LiPb3SiSe4I3 (space group P6_3), substitutional As on the Se site | r2SCAN | acceptor-related photoluminescence bandwidth (room temperature): 0.36 eV
Ta7WSi16(011) slab (space group F222) | r2SCAN | work function φ: 4.26 eV
CsAgHfTeS2 (space group P2_1/m), elements: metals | r2SCAN | minimum anti-site pair energy: 1.69 eV
KNaIn2S4 (space group R-3m) | r2SCAN | computed energy band gap: 2.45 eV
Sr6Bi3O (space group Cmc2_1) | r2SCAN+rVV10 | crystal density: 4.96 g cm⁻³ | decomposition energy ΔEd (compound minus competing phases): 147 meV atom⁻¹ | cohesive energy: 3.58 eV per atom | DOS at the Fermi level: 0.40 per eV per atom
lead metaborate (PbB2O4) (space group P2_1/c) | HSE06 | computed energy band gap: 4.93 eV
La3Sc5O12(121) slab (space group Pm) | r2SCAN | surface energy σ: 1.26 J/m2
GaAlTe3(010) slab (space group Cc) | r2SCAN+rVV10 | surface energy σ: 0.40 J/m2